First-principles data

Compound	System	Functional	Remark	Result
interstitial H near the interface of amorphous Al2O3 on amorphous InGa3Zn2O8	3.0 Å into the amorphous InGa3Zn2O8 from interface 2, bonded to 1 O at charge +1, bonded to 1 Ga + 1 In at charge -1	DFT-HSE06	one site in one model; its depth differs with its charge	total spin moment in charge state +1 0.00 μ_B; d(H–O), shortest bond of the H atom, q = +1 0.988 angstrom; net atomic charge on the H atom from IAO population analysis, charge state +1 0.36 e
dissociative (e,2e) reaction of gas-phase Si₂Br₆ leading to neutral SiBr₃SiBr₂ and the Br⁺ ion	parent molecule: hexabromodisilane	r2SCAN-D4//ωB97X-D3(BJ)	not checked against measurements	reaction threshold energy from thermochemistry at 0 K 15.50 eV
gaseous AsMe	name: methylarsenic	ωB97M-V//ωB97X-D3(BJ)	-	ΔE for cation relaxation from the neutral equilibrium structure -0.08 eV; anion energy change on optimisation from the neutral molecule's geometry -0.04 eV
the gas-phase reaction Si(OMe)4 → Si(OMe)3 + OMe	-	PBE0-D3(BJ)	-	interatomic distance from silicon to the oxygen atom of the leaving ligand in the reactant 1.625 angstrom; total Mayer-Wiberg bond order to the leaving ligand 0.77; inverse compliance constant of the breaking bond 496 N/m; Bader charge of the leaving ligand in the reactant -0.82 e; vertical bond dissociation energy, electronic energy only 515 kJ/mol